We ran HSE06 on As at the Al position (As$_{\mathrm{Al}}$) in w-AlN (charge -1, spin 1/2, about Cs symmetry, nucleus: N with 4 Al at 1.88 to 1.90 Å, 3.33 Å from the atom with the most spin, mean of 2 alike) (remark: this charge is never the stable one) and found that its nitrogen-14 hyperfine interaction tensor eigenvalue closest to zero is 4.56 MHz, its nitrogen-14 hyperfine interaction tensor eigenvalue with the middle absolute value is 4.58 MHz, its largest-magnitude principal value of the ¹⁴N hyperfine tensor is 7.11 MHz and its core contribution to A$_{iso}$(¹⁴N) is -0.63 MHz.

We ran PBE0-D3(BJ)//ωB97X-D3(BJ) on the gas-phase ion-pair formation e⁻ + WHCl → WH⁺ + Cl⁻ + e⁻ (remark: not checked against measurements) and found that its thermochemical threshold at 0 K is 8.92 eV.

When a C atom (bonded to H and 2 O, and to Mo of the surface) of intact adsorbed HCOOH on Mo(110) (clean surface) (0.89 nm⁻² coverage) is calculated with r2SCAN+rVV10, the length of the C–H bond is 1.09 angstrom, the shortest C–O bond length is 1.41 angstrom, the longest C-O bond distance is 1.46 angstrom, the adsorbate–substrate bond distance d(C–Mo) is 2.20 angstrom and the height z (z = 0 at the top heavy atom of the adsorbate-free surface) is 1.9 angstrom.

When a Zn atom (bonded to 4 O at 1.91 to 2.09 Å) in amorphous phase of In-Ga-Zn-O with 2:2:1 cation stoichiometry (non-defective cell, melt-quench realization 6) is calculated with r2SCAN (remark: such values missed their lab check; a learned potential made the glass; the sign means little, as η is near 1), the ⁶⁷Zn NMR quadrupolar coupling parameter C_Q is 19.8 MHz and the asymmetry η$_{Q}$ of the quadrupole coupling tensor is 0.95.

We ran r2SCAN on substitutional Ni (Ni$_{\mathrm{Si}}$) in diamond cubic Si (Fd-3m, cubic) (spin state with total moment 1 μB for defect charge -1 and 2 μB for defect charge -2) (remark: the spin is unsure; one charge would lose its carrier to a band) and found that its mass-weighted atomic displacement between the relaxed -1 and -2 charge states is 1.41 amu^½ Å and its largest single-atom relaxation between charge states -1 and -2 is 0.08 angstrom.

When Al(Me-amd)(CH$_{3}$)$_{2}$ adsorption on the Al/Rh-terminated (110) surface of RhAl (Me-amd: N,N'-dimethylacetamidinate) is calculated with detailed balance with unit sticking on optB88-vdW//rev-vdW-DF2 (remark: the same calculation in rev-vdW-DF2 missed its lab check on binding energies), the log10(k$_{des}$/s⁻¹) at 200 °C is 3.6, the log10(k$_{des}$/s⁻¹) at 300 °C is 6.6 and the log10(k$_{des}$/s⁻¹) at 400 °C is 8.7.

When an isolated Ca⁰–Rh⁰ atom pair (head-on impact, CM-frame energies, lowest electronic state obtained) is calculated with scalar-relativistic PBE0 (remark: not checked against measurements), the turning-point distance for a collision energy of 1000 eV is 0.581 angstrom and the turning-point distance for a collision energy of 3000 eV is 0.3977 angstrom.

We ran r2SCAN+rVV10 on the reaction O-[C4H12NSi]* + Hf(NEtMe)4 → O-Hf(NEtMe)3* + [C4H12NSi]NEtMe (Hf(NEtMe)4 = tetrakis(ethylmethylamido)hafnium) at a full inhibitor layer of bis(dimethylamino)dimethylsilane (bound by SiMe2(NMe2)2 + H* → SiC4H12N* + C2H7N; 1.7 per nm²), less one molecule per cell, on non-crystalline HfO$_{2}$ with 6.7 surface OH groups per square nanometer (in-plane cell area 1.19 nm²) (remark: not checked against measurements; from a constrained structure, not a true saddle; one patch of a glass that a learned potential made) and found that its apparent activation energy relative to the separated reactants is -0.20 eV.

When the reaction O-H* + TiCl4 → O-TiCl3* + HCl (first ligand exchange) on hydroxylated anatase TiO2(001), with 4.7 terminal OH per nm² (1.28 nm² cell) is calculated with RPBE//r2SCAN+rVV10 (remark: r2SCAN+rVV10 missed its lab check on barriers; other bonds change too), the TS energy vs. separated reactants is 0.36 eV and the barrier for the back reaction of the adsorbed products is 0.18 eV.

We ran r2SCAN+rVV10 on the band of the symmetric C-H stretch of CH3 bonded to C (mixed with the symmetric C-H stretch of CH2 bonded to two C; one mode per cell) at the reacting site after the step O-H* + Si(nPr)Cl3 → O-Si(nPr)Cl2* + HCl on low-cristobalite SiO$_{2}$(101) (single-silanol coverage: 4.9 nm⁻²) (1.6 nm² per periodic cell) (remark: the product may have lower forms) and found that its average length of the stretching bonds is 1.094 angstrom, its k$_{∥}$ (Cartesian, interatomic, along the bond) is 29.7 eV/Å² and its weight of the assigned motion in the band is 79 %.

When the electron-impact fragmentation of HfF$_{2}$(OH) gas into the positive ion HfF$_{2}$⁺ and the negative ion OH⁻ is calculated with r2SCAN-D4//ωB97X-D3(BJ) (remark: not checked against measurements), the thermochemical threshold at 0 K is 11.58 eV.

We ran rev-vdW-DF2//r2SCAN+rVV10 on the reaction H(g) → H(surface) on rearranged bare β-Ga$_{2}$O$_{3}$(010) after hydrogen adsorption to a coverage of 10.2 nm⁻² (1.37 nm² slab cell) (remark: not checked against measurements; a rebuilt layer, which a real surface needn't reach) and found that its ΔE$_{r}$ averaged over coverage from 0 to this value is -2.92 eV.

We ran DD-RSH-CAM on Cr at the Cd position (Cr$_{\mathrm{Cd}}$) in zinc blende CdS (F-43m, cubic) (remark: this method missed its lab check on levels) and found that its E$_{ZPL}$ (electron capture, initial charge +1) is 1.88 eV, its reorganization energy for electron capture by the q = +1 defect is 0.60 eV, its mean energy of the phonons coupled to electron capture by a center of charge +1 is 34 meV, its lower bound on the electron–phonon coupling strength (Huang–Rhys S) for electron capture at defect charge +1 is 17.4, its classical electron capture barrier for charge state +1 is 0.68 eV and its PL peak position for radiative electron capture by the +1 charge state is 1.28 eV.

We ran ωB97X-D3(BJ) on gaseous Sn(nBu)Cl3⁻ (doublet, anion of: butyltrichlorotin) and found that its Sn–C interatomic distance (central atom to ligand) is 2.159 angstrom, its shortest centre–ligand Sn–Cl bond distance is 2.409 angstrom, its maximum centre-to-ligand Sn–Cl distance is 2.533 angstrom, its C-Sn-Cl bond angle (min.) is 95 °, its ∠(C–Sn–Cl)_max is 99 ° and its θ$_{min}$(Cl–Sn–Cl) is 101 °.

We ran scalar-relativistic MP2 on an isolated H⁰–Ag⁰ atom pair (state: lowest found, energy reference: free atoms) (remark: not checked against measurements) and found that its interatomic potential at 0.05 Å is 8839.0 eV, its interatomic potential at 0.07 Å is 5520.9 eV, its interatomic potential at 0.1 Å is 3212.8 eV, its interatomic potential at 0.125 Å is 2218.8 eV, its interatomic potential at 0.15 Å is 1609.7 eV and its interatomic potential at 0.2 Å is 947.3 eV.

We ran HSE06 on r2SCAN+rVV10 geometries on zinc blende GaN with Si on 6.25% of the cation sites and compensating vacancies on 2.08% of the cation sites (stress-free, one quasi-random Ga44Si3N48 cell) (remark: not checked against measurements) and found that its E$_{VBM}$ − E$_{VBM}$(wurtzite), aligned at the anions is -0.20 eV and its conduction-band offset relative to the wurtzite phase, aligned at the anions is -0.18 eV.

When gaseous FeF(CO) (name: carbonylfluoroiron) is calculated with ωB97M-V without VV10//ωB97X-D3(BJ), the electric dipole moment is 2.83 D.

When an O atom (neighbours Ga at 1.80 Å (which has 4 O), Zn at 1.88 Å (4 O), In at 2.17 Å (6 O)) in amorphous phase of In-Ga-Zn-O with 2:1:1 cation stoichiometry (pristine structure from quench run 3, 1 eV line broadening, absolute energy scale set by the measured peak of ZnO) is calculated with r2SCAN with a full core hole (remark: not checked against measurements; a learned potential made the glass), the O K-edge absorption intensity at the top of peak 1 of 3 (as a cross section) is 0.83 Mb, the σ$_{abs}$ at O K-edge peak 2 of 3 is 0.89 Mb and the O K-edge absorption cross section at the 3rd of 3 peaks is 0.85 Mb.

We ran optB86b-vdW on r2SCAN geometries on Ti in solid solution in TaSi$_{2}$ (P6$_{2}$22, hexagonal) (element-rich limits at μ$_{i}$ = μ$_{i}$(pure element) or where a vacancy formation energy reaches zero, other compounds neglected) (remark: not checked against measurements) and found that its equilibrium activation energy for diffusion by the interstitial mechanism, relative to its most stable site (Ta-rich limit) is 5.35 eV and its equilibrium activation energy for diffusion by the interstitial mechanism, relative to its most stable site (Si-rich limit) is 6.71 eV.

When the gas-phase ion-pair formation e⁻ + AlH2(SMe) → AlH(SMe)⁺ + H⁻ + e⁻ is calculated with CCSD(T)//ωB97X-D3(BJ) (remark: not checked against measurements), the thermochemical threshold at 0 K is 9.77 eV.

We ran TASK on Si on C's site near the interface of SiO2 on 4H-SiC(11-20) (3.7 Å into the 4H-SiC from interface 2, at a site bonded to 4 Si) (remark: one site in one model; a metastable level in HSE06; includes a wider rearrangement of the stack; not converged with the cell's size; its depth differs with its charge; the same calculation in HSE06 missed its lab check) and found that its (+2/+1) charge transition level above the VBM of 4H-SiC is 1.79 eV.

When Ga-doped monoclinic Hf$_{0.5}$Zr$_{0.5}$O$_{2}$ (P21/c) with Ga on 18.8% of cation sites and charge-compensating vacancies on 4.69% of O sites (no applied stress, one SQS realization with cell contents Hf$_{13}$Zr$_{13}$Ga$_{6}$O$_{61}$) is calculated with HSE06 on r2SCAN+rVV10 geometries (remark: not checked against measurements), the shift of the highest occupied level from its position in the polar Pca2_1 phase, using anion alignment is 0.03 eV and the lowest unoccupied level relative to that of the polar Pca21 phase, aligned at the anions is 0.04 eV.

We ran HSE06-D3(BJ)//r2SCAN+rVV10 with a ωB97M-V cluster correction on the reaction H* + H* → H2(g) (recombinative desorption) at neighbouring atoms of two dimers in one row (Si-H and Ge-H) on H-covered Si0.5Ge0.5(001)-2×1, strained to the lattice of Si (−2.0%) (2.36 nm² cell) (remark: r2SCAN+rVV10 missed its lab check on barriers; one random arrangement of the alloy) and found that its activation energy is 2.35 eV.

When the S_Ni defect at a site 1.7 Å under the (100) surface of ferromagnetically ordered Ni (S moves off-site on relaxation) is calculated with rev-vdW-DF2 (remark: metastable, as the impurity lies over 1 eV lower away from the site), the S z-coordinate relative to the top atoms of the clean slab (positive towards vacuum) is -0.55 angstrom, the off-site displacement of S is 1.21 angstrom, the minimum S–Ni interatomic distance is 2.07 angstrom, the S Bader charge is -0.49 e, the change in the slab's magnetic moment is -2.3 μB and the maximum host-atom displacement is 0.65 angstrom.